Computed values

We ran DFT (LDA) on CrNbCN (P3m1) (fixed NbMoCN cell) (remark: doubtful) and found that its D(E) averaged from about 0.2 eV below to about 0.2 eV above E_F is 0.526 states/eV per atom and its average v_F is 2.232 10⁵ m/s.
We ran DFT-PBE on Ti3ZrN4 (Cmmm) and found that its mean atomic volume is 10.3 Å3/atom.
We ran EAM (force field) on CuCo (Pmmn) and found that its mean atomic volume is 11.5 Å3/atom.
We ran PBE0 on Sn3HfSe8 (P-3m1) and found that its calculated smallest direct gap is 1.473 eV.
We ran DFT-PBEsol on Bi2ZnSiO6 (R3) (remark: without LO-TO splitting) and found that its top zone-centre optical mode is 713 cm⁻¹.
We ran DFT-PBE on Sr2ZrTiO6 (Fm-3m) (-3% uniaxial strain along [001]) and found that its energy relative to the unstrained structure is 11.72 meV/atom and its uniaxial stress (tension positive) is -9.658 GPa.
When NbHfTiN3 (P3m1) is calculated with PET-OMat-S (machine-learned potential), the formation energy is -1.51 eV per atom.
We ran CHGNet 0.3.0 (machine-learned potential) on NbO2F (P4/mmm) and found that its mean atomic volume is 15.9 Å3/atom.
When calcium titanate (P4mm) is calculated with DFT-PBEsol, the lowest optical-branch frequency at the BZ center (negative for an imaginary mode) is 134.3 cm⁻¹.
We ran HSE06@PBE on SnSiO4 (P321) and found that its calculated band gap E_g is 4.14 eV.
When HfSi5N8 (Pm) is calculated with SevenNet-0 (machine-learned potential), the formation energy is -1.11 eV per atom.
We ran PET-OMat-S (machine-learned potential) on GaAlN2 (P3m1) (-1.5% uniaxial strain along [0001]) and found that its mean atomic volume is 11.1 Å3/atom.
We ran DFT-PBE on Be3Zn3S4Se2 (Cm) and found that its mean atomic volume is 18.3 Å3/atom.
When Mn6AgZnN2 (P4/mmm) (+1% uniaxial strain along [110]) is calculated with DFT (LDA), the D(E) averaged from about 0.2 eV below to about 0.2 eV above E_F is 1.010 states/eV per atom, the spin polarization ratio near the Fermi energy is -15.02 %, the maximum spin magnetic moment on a single atom is 2.662 μB, the energy relative to the unstrained structure is 0.985 meV/atom and the uniaxial stress (tension positive) is 3.056 GPa.
We ran PET-OMAD-S+D3(BJ) (machine-learned potential) on W2Mo2S7Se (Pm) (-3% uniaxial strain along [010]) and found that its energy relative to the unstrained structure is 11.48 meV/atom and its uniaxial stress (tension positive) is -7.444 GPa.
When Zn2SSe (R3m) (-1.2% axial strain in the [0001] direction) is calculated with DFT-PBE, the mean atomic volume is 21.9 Å3/atom.